First-principles data

r2SCAN predicts that an O atom (bonded to 2 In and 1 Zn; 3.17 Å from the defect) at an O vacancy holding one H (charge +1; as H on metal; the missing O was bonded to 1 In, 1 Ga and 2 Zn; nearest metals Zn at 1.9 Å, Zn at 1.9 Å, In at 2.3 Å, Ga at 2.9 Å and Ga at 3.6 Å) in amorphous multicomponent oxide with In, Ga and Zn cations in a mole ratio of 1:1:2 (remark: such values missed their lab check; a learned potential made the glass) has an electric quadrupole coupling constant C_Q of the O-17 nucleus of 6.64 MHz and an asymmetry η$_{Q}$ of the quadrupole coupling tensor of 0.26.